crystal; symmetry; case; functional; distance between Ta and its nearest neighbor Si in the +1 charge state [Å]; Ta displacement from the ideal lattice site, charge state +1 [Å]; distance between Ta and its nearest neighbor Si in the 0 charge state [Å]; Ta displacement from the ideal lattice site, charge state 0 [Å]; distance between Ta and its nearest neighbor Si in the -1 charge state [Å]; Ta displacement from the ideal lattice site, charge state -1 [Å]
GeSi3; P-4m2; Ta on Si's site, an ordered alloy, on the 2g site with 2 Si + 2 Ge neighbours at a mean 2.38 Å; DD-RSH-CAM; 2.47; 0.87; 2.50; 0.01; 2.49; 0.03